{"formula": "BiPd", "sg": "P6₃/mmc, no. 194", "xc": "DFT (PBEsol)", "remark": "doubtful", "relative energy E_rel (reference: Cmc21 structure) [meV atom⁻¹]": 17.91}
{"formula": "BaMnAu₂", "sg": "P4/mmm, no. 123", "xc": "DFT (PBEsol)", "average volume per atom [Å³ per atom]": 22.0}
{"formula": "Bi₂RuFeO₆", "sg": "C2/m, no. 12", "case": "under 3 GPa pressure", "xc": "r2SCAN meta-GGA", "a [Å]": 5.852, "lattice constant b [Å]": 5.406, "lattice constant c [Å]": 7.857, "mass density [g/cm^3]": 8.965, "mean nearest-neighbor separation [Å]": 2.021, "d_min(Bi–first shell) [Å]": 2.186}
{"formula": "K2PdPbO4", "sg": "I-4m2", "xc": "SevenNet-0 (machine-learned potential)", "ΔE_f [eV atom⁻¹]": -0.89}
{"formula": "Pb₃HfNb₂O₉", "sg": "Cmmm, no. 65", "case": "under biaxial strain of +1% in the (001) plane", "xc": "DFT (PBEsol)", "average volume per atom [Å³ per atom]": 13.6}
{"formula": "ZnN₂O₆", "sg": "Pa3̄, no. 205", "case": "under biaxial strain of -3% in the (110) plane", "xc": "DFT (PBEsol)", "average volume per atom [Å³ per atom]": 11.3}
{"formula": "Fe2CoPd", "sg": "P4/mmm", "xc": "PET-OMat-S (machine-learned potential)", "remark": "without LO-TO splitting", "top zone-centre optical mode [cm-1]": 244}
{"formula": "BaCaTi₂O₆", "sg": "I4̄2m, no. 121", "case": "(100) biaxial strain, ε_∥ = +3.6%, ε_⊥ = 0", "xc": "DFT (PBEsol)", "calculated E_g^dir [eV]": 1.892}